Within MACE-MPA-0 (machine-learned potential), the (100) surface of Al1 Mn5 in Cmmm (3.9 Å film) is found to have a surface energy per unit area of 2.11 J m-2.
The (112̄0) surface of Se1 Zn1 in R3m (4.0 Å film) was studied in r2SCAN+D4+SOC (remark: doubtful: it includes the strain energy of another functional's geometry), where its surface energy per unit area equals 0.41 J m-2. As measured, Se1 Zn1 (F-43m) has a surface energy of 0.6 J/m² ((110) face, fracture energy, fracture experiments).
Within GGA-PBEsol, the (100) surface of Bi2 Mn1 Ti4 in I4/mcm (10.4 Å film) is found to have a surface energy per unit area of 1.47 J m-2.
Within HSE, the (112̄0) surface of Cd1 Hg1 Mg2 Te4 in P3m1 (4.6 Å film) is found to have a surface energy per unit area of 0.20 J m-2.
Within GGA-PBEsol, the (010) surface of C1 Co1 La1 in P2₁/c (9.3 Å film) is found to have a surface energy per unit area of 1.57 J m-2.
Within GGA-PBEsol, the (100) surface of Ge2 Mn1 Ni1 Y1 in I4̄m2 (8.0 Å film) is found to have a surface energy per unit area of 1.73 J m-2.
Within GGA-PBEsol, the (100) surface of Pt2 Sc1 Si2 in P4/nmm (11.6 Å film) is found to have a surface energy per unit area of 1.72 J m-2.
The (110) surface of Mg1 Pt2 Ta1 in P4/mmm (10.1 Å film) was studied in rev-vdW-DF2 (remark: doubtful: it includes the strain energy of another functional's geometry), where its surface energy per unit area equals 2.13 J m-2.
The (010) surface of Au2 Ca2 Ga1 Mg3 in Cm (8.7 Å film) was studied in GGA-PBEsol, where its surface energy per unit area equals 0.95 J m-2.
Within r²SCAN, the (101) surface of RuNi8 in I4/mmm (12.7 Å film) is found to have a surface energy per unit area of 2.55 J m-2.
Within HSE, the (10-10) surface of Rh2Ga2Ge in P-3m1 (14.3 Å film) (remark: doubtful: it includes the strain energy of another functional's geometry) is found to have a surface energy per unit area of 1.50 J m-2.
The (112̄0) surface of Mo1 Nb1 Ti1 in P3m1 (6.7 Å film) was studied in GGA-PBEsol, where its surface energy per unit area equals 2.47 J m-2.
Within r²SCAN, the (100) surface of Fe4 Ni5 Pd4 in I4/m (4.7 Å film) (remark: doubtful: it includes the strain energy of another functional's geometry) is found to have a surface energy per unit area of 2.05 J m-2.
Within SCAN+rVV10, the (100) surface of K2PdS2 in Immm (7.2 Å film) (remark: doubtful: it includes the strain energy of another functional's geometry) is found to have a surface energy per unit area of 0.97 J m-2.
Within MACE-MPA-0 (machine-learned potential), the (010) surface of K1 O4 Pt2 Rb1 in Amm2 (7.1 Å film) is found to have a surface energy per unit area of 0.20 J m-2.
The (100) surface of MgNb2S4 in Pnnm (11.5 Å film) was studied in GGA-PBEsol, where its surface energy per unit area equals 1.66 J m-2.